First-principles data

When an O atom (bonded to 3 In; to 4 In without the defect; 3.88 Å from the defect) at interstitial H (charge -1; as a hydroxyl; nearest metals In at 2.6 Å, Ga at 2.6 Å, In at 2.6 Å, In at 2.6 Å and Ga at 2.9 Å) in amorphous phase of In-Ga-Zn-O with 3:2:1 cation stoichiometry is calculated with r2SCAN meta-GGA (remark: not checked against measurements; a learned potential made the glass; it may ionize in a larger cell; metals trap two of the electrons, and in HSE06 such forms are almost never as stable as charge +1; without the cell's charged background, about 0.2 eV higher per unit of positive charge; with the core hole its sign may differ), the initial-state oxygen 1s core-electron binding energy minus its mean value in the film without defects is -0.46 eV and the initial-state O 1s core-level shift (CLS) from the same atom's binding energy in the pristine structure is -0.04 eV. When an O atom (bonded to 1 In, 1 Ga and 1 Zn; 2.92 Å from the defect) at an O vacancy with one H 3.9 Å away (charge +1; as H on metal; the missing O was bonded to 1 In and 3 Zn; the metals nearest to the vacant site are Zn at 2.0 Å, Zn at 2.1 Å, Zn at 2.4 Å, In at 2.5 Å and In at 3.0 Å) in amorphous phase of In-Ga-Zn-O with 3:1:1 cation stoichiometry is calculated with r2SCAN meta-GGA (remark: not checked against measurements; a learned potential made the glass; without the cell's charged background, about 0.2 eV higher per unit of positive charge; with the core hole its sign may differ), the initial-state oxygen 1s core-electron binding energy minus its mean value in the film without defects is -0.55 eV and the initial-state O 1s core-level shift (CLS) from the same atom's binding energy in the pristine structure is 0.24 eV.